First-principles data

compound & theory & largest site-resolved magnetic moment [μB] & μ$_{0M}$ [T] & absolute spin polarisation at the Fermi level [%] & E(lowest non-FM order) − E(FM) [meV per magnetic atom] & measured \\
\hline
L12 UIn$_{3}$ & DFT (r2SCAN) & 2.56 & 0.00 & 0.00 & -41 & ordered moment = 1 μB (AuCu3 type, for U, neutron diffraction or Mössbauer) \\